Calculated properties

When Cs2CuF6 (I4/mmm) is calculated with r²SCAN+rVV10, the net spin moment is 0.1 μ_B/atom.

We ran r²SCAN+rVV10 on NbSeSCl₂ (C2/m) and found that its net spin moment is 0.0 μ_B/atom.

When Bi₂MgO₆ (P4₂/mnm) is calculated with r²SCAN+rVV10, the net spin moment is 0.0 μ_B/atom.

When Mg₃NiO₄ (P4/mmm) is calculated with r²SCAN+U, the net spin moment is 0.0 μ_B/atom.

We ran r²SCAN+U+rVV10 on Tl₂CoPdCl₆ (P4/mmm) and found that its net spin moment is 0.0 μ_B/atom.

When Zr₃Os (I222) is calculated with DFT (r2SCAN), the net spin moment is 0.0 μ_B/atom.

When RbLuTeS (R3m) is calculated with r²SCAN+rVV10, the net spin moment is 0.0 μ_B/atom.

We ran r²SCAN+U on Li₃Fe₂O₅ (P1) and found that its net spin moment is 0.0 μ_B/atom.

We ran DFT (r2SCAN) on RhPdAs (P-62m) and found that its net spin moment is 0.0 μ_B/atom.

We ran r²SCAN+rVV10 on CaPb₄Te₅ (R-3m) and found that its net spin moment is 0.0 μ_B/atom.

When LiAl(CO3)2 (P-31c) is calculated with hybrid DFT (HSE06), the net spin moment is 0.0 μ_B/atom.

When rhombohedral double perovskite Ba₂BiTaO₆ is calculated with r²SCAN+rVV10, the net spin moment is 0.0 μ_B/atom.

When K₂CuAuCl₆ (C2/m) is calculated with r²SCAN+rVV10, the net spin moment is 0.0 μ_B/atom.

We ran DFT (PBE) on YHf₄OsAu₄ (P4/m) and found that its net spin moment is 0.0 μ_B/atom.

We ran r²SCAN+D4 on ZnGeTe₂ (Pnma) and found that its net spin moment is 0.0 μ_B/atom.

When CoNiBe₆ (P4/mmm) is calculated with DFT (r2SCAN), the net spin moment is 0.0 μ_B/atom.

We ran DFT (r2SCAN) on NiH (P63/mmc) and found that its net spin moment is 0.0 μ_B/atom.

When alpha-HgI2 (P42/nmc) is calculated with r²SCAN+D4, the net spin moment is 0.0 μ_B/atom.

When K2PdBi2 (Cmmm) is calculated with DFT (r2SCAN), the net spin moment is 0.0 μ_B/atom.

When V₅GeB₂ (I4/mcm) is calculated with DFT (r2SCAN), the net spin moment is 0.0 μ_B/atom.

When YCoSi (Pnma) is calculated with DFT (r2SCAN), the net spin moment is 0.0 μ_B/atom.

We ran r²SCAN+rVV10 on Cs4BeP2 (R-3m) and found that its net spin moment is 0.0 μ_B/atom.

We ran DFT (r2SCAN) on K₂Be₃Se₄ (Ibam) and found that its net spin moment is 0.0 μ_B/atom.

When Eu₂ScSbO₆ (C2/m) is calculated with DFT (r2SCAN), the net spin moment is 1.4 μ_B/atom.